DFT results

## K2TlAsCl6 (space group R3), -0.8% biaxial strain in the (11-20) plane
DFT (r2SCAN) results
energy relative to the unstrained cell: 0.248 meV/atom
mean in-plane stress, positive in tension: -0.162 GPa